First-principles data

With r²SCAN+rVV10, we obtain for orthorhombic nickel vanadium telluride NiV2Te5 (Cmcm) a bulk resistivity times mean free path along the axis where the product is largest of 72.7 ×10⁻¹⁶ Ω m².
With DFT (r2SCAN), we obtain for hexagonal terbium ruthenium phosphide Tb5Ru19P12 (P-62m) a bulk resistivity times mean free path along the axis where the product is largest of 69.5 ×10⁻¹⁶ Ω m².
With DFT (r2SCAN), we obtain for HfTi2 (P-62m) a bulk resistivity times mean free path along the axis where the product is largest of 21.5 ×10⁻¹⁶ Ω m².
Calculations on orthorhombic Mn-Ni compound MnNi2 (Pnma) with DFT (r2SCAN) yield a bulk resistivity times mean free path along the axis where the product is largest of 14.6 ×10⁻¹⁶ Ω m² and a degree of transport spin polarisation of 74 %.
With DFT (r2SCAN), we obtain for rhombohedral Y-Zn-In-Al compound Y4Zn2InAl (R-3m) a bulk resistivity times mean free path along the axis where the product is largest of 35.2 ×10⁻¹⁶ Ω m².
With DFT (r2SCAN), we obtain for tetragonal barium calcium germanide BaCa4Ge3 (P4/mmm) a bulk resistivity times mean free path along the axis where the product is largest of 173 ×10⁻¹⁶ Ω m².
With r²SCAN+rVV10, we obtain for orthorhombic Mg-Sn-Bi compound Mg6SnBi2 (Immm) a bulk resistivity times mean free path along the axis where the product is largest of 41.5 ×10⁻¹⁶ Ω m².
With DFT (r2SCAN), we obtain for FeCo2Ni9 (P4/mmm) a bulk resistivity times mean free path along the axis where the product is largest of 8.55 ×10⁻¹⁶ Ω m² and a degree of transport spin polarisation of 63 %.
With DFT (r2SCAN), we obtain for orthorhombic Sr-Ag compound Sr3Ag (Cmcm) a bulk resistivity times mean free path along the axis where the product is largest of 28.0 ×10⁻¹⁶ Ω m² and a degree of transport spin polarisation of 17 %.
Calculations on tetragonal Sr-Y-Pt-In compound Sr2YPt4In3 (P-4m2) with DFT (r2SCAN) yield a bulk resistivity times mean free path along the axis where the product is largest of 41.8 ×10⁻¹⁶ Ω m².
With DFT (r2SCAN), we obtain for rhombohedral manganese cobalt germanide Mn4Co11Ge5 (R-3m) a bulk resistivity times mean free path along the axis where the product is largest of 17.8 ×10⁻¹⁶ Ω m² and a degree of transport spin polarisation of 95 %.
Calculations on orthorhombic chromium rhodium arsenide CrRhAs2 (Pmc21) with DFT (r2SCAN) yield a bulk resistivity times mean free path along the axis where the product is largest of 28.8 ×10⁻¹⁶ Ω m² and a degree of transport spin polarisation of -8 %.
Calculations on monoclinic yttrium tin germanide Y2SnGe (P21/m) with DFT (r2SCAN) yield a bulk resistivity times mean free path along the axis where the product is largest of 82.0 ×10⁻¹⁶ Ω m².
With DFT (r2SCAN), we obtain for monoclinic calcium gold nitride Ca6Au2N (P21/c) a bulk resistivity times mean free path along the axis where the product is largest of 38.8 ×10⁻¹⁶ Ω m².
Calculations on monoclinic barium palladium neptunium telluride BaPdNpTe3 (P21/m) with r²SCAN+rVV10 yield a bulk resistivity times mean free path along the axis where the product is largest of 718 ×10⁻¹⁶ Ω m² and a degree of transport spin polarisation of -2 %.
Calculations on monoclinic Rh4GeAs3 (Pm) with DFT (r2SCAN) yield a bulk resistivity times mean free path along the axis where the product is largest of 43.4 ×10⁻¹⁶ Ω m².
With DFT (r2SCAN), we obtain for hexagonal La-Ir-Al compound La2IrAl3 (P63/mmc) a bulk resistivity times mean free path along the axis where the product is largest of 41.0 ×10⁻¹⁶ Ω m² and a degree of transport spin polarisation of 16 %.
With r²SCAN+rVV10, we obtain for HfTi2Te4 (C2/m) a bulk resistivity times mean free path along the axis where the product is largest of 87.6 ×10⁻¹⁶ Ω m² and a degree of transport spin polarisation of 19 %.
Calculations on monoclinic La6C2NF3 (C2/m) with DFT (r2SCAN) yield a bulk resistivity times mean free path along the axis where the product is largest of 28.2 ×10⁻¹⁶ Ω m².
With DFT (r2SCAN), we obtain for orthorhombic tantalum iron silicide TaFeSi (Pnma) a bulk resistivity times mean free path along the axis where the product is largest of 26.0 ×10⁻¹⁶ Ω m².
With DFT (r2SCAN), we obtain for tetragonal Ti-Rh-Zn compound Ti2Rh3Zn (P4/mmm) a bulk resistivity times mean free path along the axis where the product is largest of 69.0 ×10⁻¹⁶ Ω m².
Calculations on monoclinic nickel manganese selenide NiMn2Se4 (C2/m) with DFT (r2SCAN) yield a bulk resistivity times mean free path along the axis where the product is largest of 32.3 ×10⁻¹⁶ Ω m² and a degree of transport spin polarisation of 98 %.
Calculations on orthorhombic calcium nickel silicide Ca2Ni5Si4 (Fmmm) with DFT (r2SCAN) yield a bulk resistivity times mean free path along the axis where the product is largest of 18.0 ×10⁻¹⁶ Ω m².
With DFT (r2SCAN), we obtain for hexagonal Hf-Zn-Ga compound HfZnGa (P63/mmc) a bulk resistivity times mean free path along the axis where the product is largest of 24.4 ×10⁻¹⁶ Ω m².